Q: What does r²SCAN give for an In atom (bonded to 5 O; 3.34 Å from the defect) at an O vacancy (charge +2; the missing O was bonded to 1 In and 3 Zn; nearest metals Zn at 1.7 Å, Zn at 1.9 Å, Zn at 2.5 Å, In at 2.7 Å and Zn at 3.3 Å) in non-crystalline In-Zn oxide of metal composition In:Zn = 1:5 (remark: not checked against measurements; a learned potential made the glass; includes a lasting rearrangement of the glass; without the cell's charged background, about 0.2 eV higher per unit of positive charge; with the core hole its sign may differ)?
A: The initial-state In 1s binding energy relative to the average for indium in the defect-free film is 0.06 eV and the change in the atom's initial-state In 1s binding energy on introducing the defect is 0.10 eV.

Q: What does r²SCAN give for an In atom (bonded to 6 O; 3.78 Å from the defect) at interstitial H (charge -1; as a hydroxyl; nearest metals In at 2.7 Å, In at 2.8 Å, In at 2.8 Å, In at 3.0 Å and In at 3.0 Å) in non-crystalline In–Ga–Zn oxide with [In]:[Ga]:[Zn] = 10:1:1 (remark: not checked against measurements; a learned potential made the glass; metals trap two of the electrons, and in HSE06 such forms are almost never as stable as charge +1; includes a lasting rearrangement of the glass; without the cell's charged background, about 0.2 eV higher per unit of positive charge; with the core hole its sign may differ)?
A: The initial-state In 1s binding energy relative to the average for indium in the defect-free film is -0.49 eV and the change in the atom's initial-state In 1s binding energy on introducing the defect is 0.09 eV.

Task: estimate the r²SCAN result for an In atom (bonded to 6 O; 3.74 Å from the defect) at interstitial H (charge -1; as H on metal; nearest metals Ga at 1.7 Å, In at 1.9 Å, Ga at 3.0 Å, In at 3.2 Å and In at 3.4 Å) in non-crystalline In-Ga oxide of metal composition In:Ga = 2:1 (remark: not checked against measurements; a learned potential made the glass; the structure isn't a minimum in HSE06; usually not the lowest form at this charge; without the cell's charged background, about 0.2 eV higher per unit of positive charge; with the core hole its sign may differ).
Answer: initial-state In 1s binding energy relative to the average for indium in the defect-free film -0.03 eV and change in the atom's initial-state In 1s binding energy on introducing the defect -0.18 eV

Task: estimate the r²SCAN result for an In atom (bonded to 5 O; 2.85 Å from the defect) at an O vacancy holding one H (charge -1; as H on metal; the missing O was bonded to 2 In, 1 Ga and 1 Zn; nearest metals In at 1.7 Å, Zn at 2.2 Å, Ga at 2.3 Å, In at 3.1 Å and Ga at 3.4 Å) in non-crystalline In–Ga–Zn oxide with [In]:[Ga]:[Zn] = 2:3:1 (remark: not checked against measurements; a learned potential made the glass; it may ionize in a larger cell; metals trap two of the electrons, and in HSE06 such forms are almost never as stable as charge +1; without the cell's charged background, about 0.2 eV higher per unit of positive charge; with the core hole its sign may differ).
Answer: initial-state In 1s binding energy relative to the average for indium in the defect-free film 0.13 eV and change in the atom's initial-state In 1s binding energy on introducing the defect -0.10 eV